Computed values

Within r2SCAN+rVV10, HfO2 (polar orthorhombic Pca2₁) doped with La on 6.25% of the cation sublattice and charge-balanced by vacancies on 1.56% of O sites ((001) epitaxial film, biaxial strain of -3%, alloy modelled by one Hf30La2O63 SQS, spatially uniform switching where the spacer layers turn polar and the polar layers turn into spacers) is found to have a volume per cation site (at the transition state) of 32.40 Å³ and a theoretical band gap (at the transition state) of 4.1 eV. Mg substituting for Ga (Mg_Ga) in Al7GaN8 [Cm] (chemically ordered alloy) was studied in DD-RSH-CAM, where its distance from the Mg atom to its nearest neighbour, N (charge +1) equals 1.96 Å and its displacement of the Mg atom from the lattice site (charge +1) equals 0.10 Å. Within HSE06, a N–O defect pair (N_B–O_N) in h-boron nitride (at the measured lattice, charge 0, spin 1/2, about Cs symmetry, nucleus: N with 1 N at 1.39 Å and 2 B at 1.44 to 1.48 Å, 1.39 Å from the atom with the most spin, mean of 2 alike) is found to have a net p spin on the atom (in its PAW sphere) of 0.024 electrons. A recoiling W atom in WSe2 (2H polytype, bonded to 6 Se, 150-atom cell at 0 K, at r2SCAN+rVV10's lattice, kicked about 3° off the line of one of its bonds, away from that neighbour, 42° from pointing at a bonded neighbour, 47° from the c axis, on a line that passes 1.4 Å from the Se atom 3.9 Å ahead) was studied in r2SCAN molecular dynamics (remark: not checked against measurements), where its threshold displacement energy (for any lasting damage) equals 23.7 eV and its threshold displacement energy (for a Frenkel pair, not necessarily of the struck atom) equals 23.7 eV. The reaction Ga(C2H5)2* → GaH(C2H5)* + C2H4(g) (β-hydride elimination; the group's β H atom goes to the Ga atom that bore the alkyl) at the two atoms of one dimer (Ge-Ga(C2H5)2 and Ge-H) on Ge(001)-(2×1):H surface, apart from the reacting sites (in-plane supercell area 2.56 nm²) was studied in r2SCAN+rVV10 (remark: not checked against measurements), where its activation barrier equals 1.35 eV, its reverse barrier (from the adsorbed products) equals 0.46 eV and its overall barrier (largest rise from any state to a later one, desorption included) equals 1.52 eV. Within DD-RSH-CAM, Na substituting for Zn (Na_Zn) in sphalerite (zinc sulphide) (remark: this charge state isn't settled) is found to have a distance from the Na atom to its nearest neighbour, S (charge +1) of 2.42 Å, a displacement of the Na atom from the lattice site (charge +1) of 0.84 Å, a distance from the Na atom to its nearest neighbour, S (charge 0) of 2.51 Å, a displacement of the Na atom from the lattice site (charge 0) of 0.20 Å, a distance from the Na atom to its nearest neighbour, S (charge -1) of 2.48 Å and a displacement of the Na atom from the lattice site (charge -1) of 0.02 Å. Cl substituting for C (Cl_C) in 4H-silicon carbide (4H polytype, C(h) site, q = -1, no phonon-carrier scattering, defect concentration 1×10²⁰ cm⁻³, directionally averaged) was studied in HSE06 (partly with r2SCAN force constants) + T-matrix and Boltzmann transport (remark: the same calculation in r2SCAN missed its lab check on dopants that give free carriers; the defect's scattering is probably a little low; from a small supercell, whose images affect the defect strongly), where its lattice thermal conductivity at 300 K (with only the defect's force-constant change) equals 256 W/(m K). A neutral B atom on In's site in clean InAs(110) (1.57 nm² cell) was studied in r2SCAN+rVV10, where its Bader charge of the B atom (in the top atomic layer) equals 0.12 e, its Bader charge of the B atom (in the second atomic layer) equals 0.22 e, its Bader charge of the B atom (in the third atomic layer) equals 0.25 e, its Bader charge of the B atom (in the fourth atomic layer) equals 0.26 e and its Bader charge of the B atom (in the sixth atomic layer) equals 0.26 e. Within PBEsol on rescaled r2SCAN geometries, cleavage along a (10-10) plane doped with Y at Ga sites in gallium nitride (GaN) [P6_3mc] (hexagonal wurtzite, yttrium sheet concentration 1.51 atoms per nm² or 1 for every 4 primitive 2D cells, uncharged cell, split between atomic planes spaced 1.84 Å, each surface exposing both Ga and N) (remark: not checked against measurements) is found to have a change in the relaxed work of separation per Y atom (its segregation energy from the crystal to the new surface, negative if it embrittles) of -1.30 eV, a relative change in the relaxed work of separation (from the pure crystal's) of -8.9 % and a relaxed work of separation (both faces together) of 3.23 J/m². Within r2SCAN, tetragonal (P42/nmc) Hf0.5Zr0.5O2 co-doped with 9.38 at.% Y and 9.38 at.% V (cation basis) (cell and ions relaxed to zero stress, single Hf13Zr13Y3V3O64 SQS cell) (remark: the same calculation in r2SCAN+rVV10 missed its lab check; the polar phase is strongly distorted) is found to have an energy relative to the polar Pca21 phase of -23.6 meV per formula unit. Hf0.75Zr0.25O2 (polar orthorhombic Pca2₁) doped with Ca on 3.12% of the cation sublattice and charge-balanced by vacancies on 1.56% of O sites (zero stress, single Hf23Zr8CaO63 SQS, single domain, axis 1 ∥ long axis, axis 3 ∥ P (fluorite reference)) was studied in r2SCAN (remark: not checked against measurements), where its piezoelectric constant e33 equals -1.20 C/m², its piezoelectric constant e31 equals -1.57 C/m², its piezoelectric constant e32 equals -1.52 C/m², its piezoelectric constant e15 equals -0.25 C/m² and its piezoelectric constant e24 equals 0.60 C/m². A Ga atom (bonded to 5 O; 3.80 Å from the defect) at an O vacancy holding one H (charge +1; as H on metal; the missing O was bonded to 3 Ga; nearest metals Ga at 1.8 Å, Ga at 1.9 Å, Ga at 2.2 Å, Ga at 3.6 Å and Ga at 3.8 Å) in amorphous In-Ga oxide (In:Ga = 1:5) was studied in HSE06 on r2SCAN geometries (remark: such values missed their lab check; a learned potential made the glass), where its quadrupole coupling C_Q of ⁷¹Ga equals -18.9 MHz. Within DD-PBE0 on HSE06 geometries, Sb on La's site in hexagonal La2O3 [P-3m1] (charge -1, spin 1/2, about Cs symmetry, nucleus: Sb with 3 O at 2.04 to 2.17 Å, part of the defect and with the most spin) (remark: this charge is never the stable one; the isotropic part lacks core polarization) is found to have an isotropic ¹²¹Sb hyperfine coupling a of 229 MHz and an axial ¹²¹Sb hyperfine coupling b (A∥ = a + 2b) of 395 MHz. A C atom (in a molecule with no bond to the surface; bonded to H, C and N; C-C 1.37 Å, C-N 1.37 Å) of intact adsorbed imidazole on dimerized Si(100) (2×1) fully covered by OH/H pairs, one per dimer, with the OH groups in line along one side of the row (0.85 nm⁻² coverage) was studied in r2SCAN ΔSCF on r2SCAN+rVV10 geometries (remark: the surface is metastable, as it has a lower form), where its core-level C 1s binding energy (from the vacuum level of the adsorbate-free surface, calibrated to one measured line) equals 291.00 eV. Sc/Mo co-substituted Pca2₁ HfO2 (Sc on 6.25% of cation sites, Mo on 3.12% of cation sites) (zero stress, single Hf29Sc2MoO64 SQS, single domain, axis 1 ∥ long axis, axis 3 ∥ P (fluorite reference)) was studied in r2SCAN (remark: not checked against measurements), where its piezoelectric constant d33 equals -1.7 pm/V, its piezoelectric constant d31 equals -5.7 pm/V, its piezoelectric constant d32 equals -1.9 pm/V, its piezoelectric constant d15 equals -4.3 pm/V, its piezoelectric constant d24 equals 6.9 pm/V and its piezoelectric constant d33,f of a clamped film (along c) equals -3.65 pm/V. the reaction SiH3CH3* → CH3* + SiH3* on Si-terminated TaSi2(10-12) precovered with 6.5 I per nm² (1.53 nm² cell) was studied in rev-vdW-DF2 (remark: this method missed its lab check on clean surfaces' barriers; the barrier may be far too high, as the path may not begin at the reactant's lowest pose; the surface itself rearranges; the search may have missed a lower arrangement of the layer; only an estimate, as no saddle converged), where its energy of the transition state relative to the gas-phase reactant equals 1.64 eV.